First-principles data

Compound  Space group  Case  Functional  Remark  Result
FeRuP<sub>4</sub>  P2/m  neutral antisite Ru on the Fe sublattice, 24 atoms per supercell  M06-HF  -  calculated widest gap near the Fermi level 4.767 eV; calculated gap between filled and empty levels 4.767 eV
BaAgGaGe2  I-4m2  -  optB86b-vdW  -  density of states within about 0.2 eV of the Fermi level 0.295 states/eV per atom
GaNi<sub>4</sub>Sc  F-43m  -  DFT-LDA  -  density of states within about 0.4 eV of the Fermi level 0.756 states/eV per atom
cupric oxide  P4<sub>2</sub>/mmc  As at the Cu position, 1/16 substitution  DFT (r2SCAN)  -  lattice constant a 2.910 Å; lattice constant c 5.141 Å; mean distance from the doped site to its 4 nearest neighbours 1.938 Å; change in volume per atom 1.432 %
Cd<sub>6</sub>Fe  Cmcm  -  mBEEF  -  density of states within about 0.4 eV of the Fermi level 0.417 states/eV per atom; spin polarisation near the Fermi level -38.04 %; largest spin moment on one atom 2.651 μB
Y<sub>2</sub>LaMg<sub>2</sub>  Cmcm  (001) surface, 11.0 Å thin film  DFT (r2SCAN)  -  density of states within about 0.2 eV of the Fermi level 1.258 states/eV per atom
Al<sub>4</sub>CuNi<sub>2</sub>  R3m  (11-20) surface, 6.9 Å thin film  hybrid DFT (HSE06)  -  calculated band gap 0.00 eV
NiScC<sub>2</sub>  P4/nmm  (100) surface, 10.0 Å thin film  SG4  doubtful: it includes the strain energy of another functional's geometry  surface energy 2.27 J/m²
VTiGe  I4/mmm  (001) surface, 13.8 Å thin film  PET-OMat-S (machine-learned potential)  -  surface energy 1.51 J/m²
Fe<sub>4</sub>Ti<sub>3</sub>Zr  P4/mmm  neutral Ti-site vacancy (site 3 of 3), 32 atoms per supercell  r2SCAN-L  doubtful  density of states within about 0.4 eV of the Fermi level 0.527 states/eV per atom
6R-TaSe2  R3m  P substituting for Se (site 1 of 4), 1 in 16  rev-vdW-DF2  doubtful: the cells may differ in a second way, such as a distortion that only some of them made, so their differences needn't come from the stated change  density of states within about 0.4 eV of the Fermi level 0.521 states/eV per atom
Al<sub>2</sub>Ni<sub>2</sub>PtRu  P4mm  (110) surface, 5.9 Å thin film  hybrid DFT (HSE06)  doubtful: it includes the strain energy of another functional's geometry  surface energy 1.98 J/m²